Formula  Space group  Case  Theory  Remark  Surface energy per unit area [J m-2]  experiment
rhombohedral ZrTaC2  R-3m, no. 166  (11-20) slab, 9.6 Å thick film  DFT (PBE)  doubtful: it includes the strain energy of another functional's geometry  3.35  -
monoclinic CaCdF4  C2/m, no. 12  (100) slab, 18.7 Å thick film  PBEsol+D3  doubtful: it includes the strain energy of another functional's geometry  0.69  -
tetragonal BaSrCl4  P4/mmm, no. 123  (101) slab, 4.1 Å thick film  DFT (PBE)  doubtful: it includes the strain energy of another functional's geometry  0.14  -
B1 yttrium monobismuthide  -  (001) slab, 15.8 Å thick film  DFT (PBEsol)  doubtful: it includes the strain energy of another functional's geometry  0.60  -
trigonal Ir2ZnSi2  P-3m1, no. 164  (0001) slab, 16.5 Å thick film  DFT (PBE)  -  1.32  -
tetragonal CoAu  P4/mmm, no. 123  (110) slab, 5.9 Å thick film  DFT (PBE)  -  1.37  -
W3Mo2  Fmmm  (010) surface, 6.7 Å film  DFT (PBEsol)  -  3.46  -
trigonal MgHgZnTe3  P3m1, no. 156  (11-20) slab, 6.7 Å thick film  DFT (PBE)  doubtful: it includes the strain energy of another functional's geometry  0.28  -
trigonal Hg2Zn2S3Se  P3m1, no. 156  (11-20) slab, 10.2 Å thick film  DFT (PBE)  -  0.17  -
CuPt-ordered Ga2AsSb  R3m  (11-20) surface, 8.5 Å film  PET-OMAD-S (machine-learned potential)  -  0.52  -
trigonal CdZnO2  P3m1, no. 156  (11-20) slab, 3.4 Å thick film  DFT (PBE)  -  0.56  -
NbMn  R-3m  (10-10) surface, 5.2 Å film  PET-OMat-S (machine-learned potential)  -  1.45  -
tetragonal TiMo4  I4/m, no. 87  (110) slab, 10.0 Å thick film  PET-OMat-S (machine-learned potential)  -  3.07  -
orthorhombic WRuO4  Cmmm, no. 65  (010) slab, 10.3 Å thick film  DFT (PBEsol)  -  1.20  -
cubic NiCu2  Fm-3m, no. 225  (111) slab, 12.7 Å thick film  vdW-DF-cx  doubtful: it includes the strain energy of another functional's geometry  1.34  -
Al2InGa3Sb6  Cm  (010) surface, 6.6 Å film  DFT (PBEsol)  -  0.60  -
trigonal ZrTi2N3  P-3m1, no. 164  (10-10) slab, 8.0 Å thick film  DFT (r2SCAN)  -  2.69  -
wurtzite gallium monophosphide  P6_3mc, no. 186  (11-20) slab, 7.8 Å thick film  DFT (PBE)  -  0.64  GaP (zinc-blende, F-43m): surface energy = 1.9 J/m² ((110) face)
orthorhombic ZrTiSi4  Amm2, no. 38  (010) slab, 7.2 Å thick film  rVV10  doubtful: it includes the strain energy of another functional's geometry  1.96  -
monoclinic sodium cuprate(III)  C2/m, no. 12  (010) slab, 8.3 Å thick film  DFT (r2SCAN)  -  2.09  -
β-plumbous fluoride  -  (111) slab, 10.4 Å thick film  DFT (PBE)  -  0.20  -
rock-salt titanium(III) nitride  Fm-3m, no. 225  (001) slab, 6.3 Å thick film  DFT (r2SCAN)  doubtful: it includes the strain energy of another functional's geometry  1.41  -
Ca2PtZn  Amm2  (010) surface, 6.3 Å film  DFT (PBE)  -  0.74  -
monoclinic Cd2P3I  C2/c, no. 15  (001) slab, 11.1 Å thick film  revPBE  doubtful: it includes the strain energy of another functional's geometry  0.57  -
hcp elemental lead  P6_3/mmc, no. 194  (10-10) slab, 17.9 Å thick film  DFT-LDA  doubtful: it includes the strain energy of another functional's geometry  0.44  Pb (Fm-3m): mean surface energy = 0.56 J/m² (generally measured just below melting point)
tetragonal CeRh2P2  P4/nmm, no. 129  (100) slab, 8.2 Å thick film  MACE-MPA-0 (machine-learned potential)  -  1.05  -
trigonal VNbCN  P3m1, no. 156  (11-20) slab, 8.7 Å thick film  DFT (PBE)  -  2.51  -
tetragonal SnSiO4  P-42_1m, no. 113  (100) slab, 9.1 Å thick film  DFT (PBE)  -  0.72  -
HfO2  P42/nmc  (100) surface, 8.8 Å film  MS2  doubtful: it includes the strain energy of another functional's geometry  1.64  -
trigonal Mg2ZnO3  P-3m1, no. 164  (10-10) slab, 10.4 Å thick film  r2SCAN+D4  doubtful: it includes the strain energy of another functional's geometry  3.05  -
tetragonal CuAl  P4/mmm, no. 123  (110) slab, 10.3 Å thick film  EAM (force field)  -  1.43  -
monoclinic HfMoN2O2  C2/m, no. 12  (110) slab, 3.7 Å thick film  DFT (r2SCAN)  doubtful: the cells may differ in a second way, such as a distortion that only some of them made, so their differences needn't come from the stated change  0.73  -